First-principles data

When Mg5SeS4 in I4/mmm is calculated with Kwant, on bands from HSE06 with spin-orbit coupling (remark: or less, for an indirect gap, without phonons), the forward-bias peak tunneling current is -6 log₁₀ of A/cm² and the J_tunnel at 0.3 V reverse bias is -6 log₁₀ of A/cm².

When o-CsCu5S3 is calculated with Kwant, on bands from HSE06 with spin-orbit coupling, the forward-bias peak tunneling current is -1.08 log₁₀ of A/cm², the zero-bias specific tunnel resistance is -1.3 log₁₀ of Ω cm² and the J_tunnel at 0.3 V reverse bias is 3.3 log₁₀ of A/cm².

When tetragonal silicon(IV) sulfide in I-42d, no. 122 is calculated with Kwant, on bands from HSE06 with spin-orbit coupling (remark: or less, for an indirect gap, without phonons), the forward-bias peak tunneling current is -6 log₁₀ of A/cm² and the J_tunnel at 0.3 V reverse bias is -6 log₁₀ of A/cm².